crystal & symmetry & case & functional & remark & result \\
\hline
LiAl2NbO6 & No. 146 & - & HSE06 & - & calculated lowest direct band-gap energy E_dir 5.165 eV \\
NaAuF6 & R-3m & at 1.5 GPa & r2SCAN & doubtful: two programs disagree under PBEsol; without LO-TO splitting & ω_max(Γ) 629 cm⁻¹ \\
Mo6AgNi & Pm-3 & - & PBEsol & - & E_form 0.21 eV per atom \\
AlBP2 & No. 115 & -1% [110] uniaxial strain & r2SCAN & - & E_strain 0.717 meV atom⁻¹; axial stress under uniaxial loading (tensile positive) -1.395 GPa \\